First-principles data

fcc caesium, r2SCAN structure; r2SCAN; Fermi velocity averaged over the Fermi surface: 6.36 ×10⁵ m/s
Σ15 (5-12)[11-2] symmetric tilt grain boundary in fcc Rh; r2SCAN (remark: not checked against measurements); W_sep (work of separation): 3.99 J/m²
monoclinic (P21/c) HfO2 with Ca on 3.12% of the cation sites and compensating vacancies on 1.56% of the O sites, clamped to the polar phase's (001) plane at +3% biaxial strain, in its own lowest orientation, one quasi-random Hf31CaO63 cell; LDA (remark: not checked against measurements); smallest of the three pseudocubic lattice parameters: 5.043 Å; intermediate pseudocubic lattice constant: 5.130 Å; longest pseudocubic lattice constant: 5.341 Å
SrTiO3 (perovskite, 4 f.u. cell, 1 Hf in place of Ti), (111) film at -2% biaxial strain, space group P1, pseudocubic axes a ≤ b ≤ c; r2SCAN+rVV10 (remark: not checked against measurements; for one orientation of the dopants); unit-cell dimension a: 3.895 Å; b lattice parameter: 3.905 Å; unit-cell edge length c: 3.935 Å; V/Z: 59.80 Å³; mean interoctahedral B–X–B bond angle: 167.0 °; maximum lattice angle deviation from 90°: 1.5 °